Computed values

Task: estimate the r2SCAN+rVV10 result for BaCu₂Te₂Se₆ (P-1, No. 2).
Answer: formation energy from the elements -0.4 eV per atom

Q: What does r2SCAN give for Ca5Rh2Au (I4/mcm)?
A: The formation energy from the elements is -0.5 eV per atom.

Task: estimate the r2SCAN+U result for AgBiNiF₆ (silver bismuth nickel fluoride) (P-31c, No. 163).
Answer: formation energy from the elements -2.1 eV per atom

Q: What does r2SCAN+rVV10 give for Bi₂Te₃ (bismuth telluride) (C2/m, No. 12)?
A: The formation energy from the elements is -0.2 eV per atom.
Measurements on Bi2Te3 (R-3m) find a formation enthalpy of -0.16 eV/atom (298 K).

Q: What does r2SCAN+U give for Li₄CrTaO₆ (lithium chromium tantalum oxide) (C2, No. 5)?
A: The formation energy from the elements is -2.6 eV per atom.

Task: estimate the r2SCAN+U result for CaV(BO3)2 (P-1).
Answer: formation energy from the elements -2.8 eV per atom

Task: estimate the r2SCAN result for SrNiRhAl5 (Imm2).
Answer: formation energy from the elements -0.6 eV per atom

Task: estimate the r2SCAN result for the Sr-Zn-Ga-Sn compound SrZn₂GaSn (I4mm, No. 107).
Answer: formation energy from the elements -0.4 eV per atom